At the PET-OMat-S (machine-learned potential) level, SnSi3Ge6 in Cm, #8 (at 2 GPa) shows a lowest optical phonon at the zone centre (negative if imaginary) of 62.74 cm⁻¹.
According to rev-vdW-DF2, boron nitride (BN) in Fmm2, #42 (-1% biaxial strain in the (010) plane) has a lowest optical phonon at the zone centre (negative if imaginary) of 738.8 cm⁻¹.
At the PBEsol level, CsRb2AsF6 in R3, #146 shows a lowest optical phonon at the zone centre (negative if imaginary) of 56.62 cm⁻¹, a mean electronic relative permittivity of 2.387, a long-wavelength refractive index (mean over directions) of 1.545 and a birefringence (extraordinary less ordinary index) of -0.025.
According to PBEsol, Ba2FeO2F2 in I4/mmm, #139 (on the lattice of Sr2FeO2F2) has a lowest optical phonon at the zone centre (negative if imaginary) of 105.5 cm⁻¹.